{"compound": "gaseous Cr(CH2SiMe3)4 (CH2SiMe3 has SMILES C[Si](C)(C)[CH2-])", "system": "from the crystal with space group C2/c, 2 formula units per primitive cell, an ordered model of a disordered crystal", "method": "r2SCAN on an unrelaxed geometry taken from a crystal", "energy of the S = 2 state relative to the S = 1 state [kJ/mol]": 147, "energy of the S = 0 state relative to the S = 1 state [kJ/mol]": 160}